Calculated properties

interfacial Nb in the Mo(110)/Al2O3(0001) coincidence interface (alpha polymorph of Al2O3, Al-terminated), minimum-energy site, areal solute density 1/0.77 nm⁻², commensurate 11:4 surface cells, θ = 7.1°, ε(Al2O3) = 2.4%, -3.9%
functional: r²SCAN
remark: an idealized interface, with no sites tried inside the Al2O3
d_min(Nb-O) at the Nb solute: 2.02 Å
d_min(Nb-Mo) at the Nb solute: 2.67 Å
net Bader charge of the Nb solute: 1.45 e
volume of the Voronoi polyhedron around the Nb solute: 13.8 Å³